Calculated properties

cubic BAs (F-43m), at 3 GPa by DFT (PBEsol) → CBM effective mass 0.29 mₑ
B2NP (P-6m2), at 4 GPa by r2SCAN+D3(BJ) → CBM effective mass 0.11 mₑ
YbMg2SbBi (P3m1), [0001] axis strained uniaxially by -1.5% by SCAN → CBM effective mass 0.25 mₑ
InSc5N6 (Cmmm), +2% biaxial strain in (100), no Poisson relaxation by r2SCAN meta-GGA → CBM effective mass 0.32 mₑ
Ta2LuScO8 (P2), [001] axis strained uniaxially by +1.5% by DFT (PBEsol) (remark: doubtful) → CBM effective mass 2.07 mₑ
MoSTe, two-dimensional crystal, uniaxial strain of +1% parallel to the shortest primitive vector by PBEsol+D3(BJ) (remark: doubtful) → CBM effective mass 0.63 mₑ
AlScYN3 (C2/c) by DFT (PBEsol) (remark: doubtful) → CBM effective mass 0.28 mₑ
HfGeSi2O8 (Pmmm) by DFT (PBEsol) → CBM effective mass 0.43 mₑ
PtSnS4 (P2/m) by DFT-LDA → CBM effective mass 0.45 mₑ
LaTaO4 (Cmc21), +3% biaxial strain in the (001) plane by DFT (PBE) (remark: doubtful) → CBM effective mass 1.25 mₑ
Ti2LaKO6 (Amm2) by DFT-LDA (remark: doubtful) → CBM effective mass 0.54 mₑ
SnTiZn2O6 (C2/m) by DFT (PBEsol) → CBM effective mass 0.36 mₑ
indium monoselenide, two-dimensional crystal, +4% uniaxial strain along the shortest lattice vector, other dimensions fixed by rSCAN → CBM effective mass 0.33 mₑ
BaSrTi2O6 (Amm2), +1.5% uniaxial strain along [001] by DFT-LDA → CBM effective mass 0.62 mₑ
AlGa3O6 (Cm), +1% biaxial strain in (100), no Poisson relaxation by RPBE → CBM effective mass 0.26 mₑ
zinc metavanadate (C2) by DFT (PBE) (remark: doubtful) → CBM effective mass 3.57 mₑ
TlSe-type TlInS2 (I4/mcm) by WC → CBM effective mass 0.37 mₑ
cubic CsO4Cl (F-43m), [110] axis strained uniaxially by -0.5% by PBE+D3(BJ) → CBM effective mass 0.57 mₑ
ZnRb3Cl5 (I4/mcm) by DFT-LDA → CBM effective mass 0.39 mₑ
In2GaAlO6 (P-6m2), at 4 GPa by r2SCAN meta-GGA → CBM effective mass 0.27 mₑ
Y3Sc4N7 (Cm) by LAK (remark: doubtful) → CBM effective mass 0.26 mₑ
wurtzite SiGe by DFT (PBEsol) → CBM effective mass 0.13 mₑ
zinc metasilicate (Imm2), [010] axis strained uniaxially by -3% by DFT (PBE) → CBM effective mass 0.32 mₑ
KNa2S3 (Amm2), [100] axis strained uniaxially by +2.25% by GLLB-SC (remark: doubtful) → CBM effective mass 0.57 mₑ
InCsO2 (P63/mmc) by DFT-LDA → CBM effective mass 0.29 mₑ
GaB3N2P2 (Pmm2), at 2 GPa by rVV10 → CBM effective mass 0.48 mₑ
α-cesium lead bromide by GLLB-SC → CBM effective mass 0.24 mₑ
NaLiS2 (P63/mmc), +1.5% biaxial strain in the (0001) plane by r2SCAN meta-GGA → CBM effective mass 0.46 mₑ
Sn2SSe3 (P-3m1), at 0.5 GPa by r2SCAN+D3(BJ) → CBM effective mass 0.34 mₑ
hafnium titanate (Pmmn) by optB88-vdW → CBM effective mass 0.96 mₑ
ScMgTe2I (I-4m2) by DFT (PBE) → CBM effective mass 0.70 mₑ
Hf3SSe5 (R3), under biaxial strain of +0.5% in the (0001) plane by rev-vdW-DF2 → CBM effective mass 0.47 mₑ